Simulation summary

formula  symmetry  case  experiment  method  remark  surface energy [J m-2]
delta-NbNi3(100) surface  -  thickness t = 6.3 Å  -  PET-OMat-S (machine-learned potential)  -  2.23
beta-Ge3N4(0001) surface  -  thickness t = 4.6 Å  -  GGA-PBE  doubtful: it includes the strain energy of another functional's geometry  2.01
Na5Cl3I2(100) surface  C2/m  thickness t = 6.1 Å  -  GGA-PBE  -  0.33
lead tin sulfide (PbSnS2)  R-3m  (11-20) surface, thickness t = 6.3 Å  -  PET-OMAD-S (machine-learned potential)  -  0.61
rock salt GaN(001) surface  -  thickness t = 8.4 Å  -  SevenNet-0 (machine-learned potential)  -  0.55
Cu  Fm-3m  (110) surface, 5.0 Å film  Cu (Fm-3m): mean surface energy = 1.65 J/m²  SevenNet-l3i5 (machine-learned potential)  -  1.55
intermetallic TiMoFe2(110) surface  P4/mmm  thickness t = 6.3 Å  -  PET-OMat-S (machine-learned potential)  -  2.43
SnGeS2(010) surface  Cm  thickness t = 7.7 Å  -  r²SCAN  doubtful: it includes the strain energy of another functional's geometry  0.01